Computed values

DFT (r2SCAN) run on Be2ZnF6 (space group C222, No. 21) finished: volume per atom = 14.9 Å³ per atom
DFT (PBEsol) run on Pt2GeSi (space group Pmn21, No. 31) finished: volume per atom = 15.5 Å³ per atom
MACE-MPA-0 (machine-learned potential) run on CdCrTe2 (space group R3m, No. 160) finished: volume per atom = 34.5 Å³ per atom
r2SCAN+rVV10 run on AlBNAs (space group P-6m2, No. 187) finished: volume per atom = 15.8 Å³ per atom